Simulation summary

At the PBEsol ΔSCF on r²SCAN+rVV10 geometries level, a surface Hf atom (bonded to 6 O, and to O of the adsorbate; 1.6 Å below the adsorbate-free surface's top heavy atom) beside the adsorbed product of the step (O)2HfCl2* + H2O → (O)2HfCl(OH)* + HCl (earlier: HfCl4 binds at O-H and loses Cl as HCl, then the grafted group loses Cl as HCl to another O-H) on HfO2(-111) (monoclinic, hydroxylated, 2.3 terminal OH nm⁻² + 2.3 bridging OH nm⁻²) (coverage 0.76 per nm²) (remark: its lab check passed, but had no case like this; the product may have lower forms; less sure for a transition metal in a compound) shows a Hf 4f7/2 BE shift from the substrate signal of 0.29 eV.